DFT results

According to r²SCAN, Ag2Sc2PuS6 (space group C2/m) has a calculated smallest direct band-gap energy Eg,dir of 0.70 eV and a calculated E_gap with SO coupling of 0.63 eV.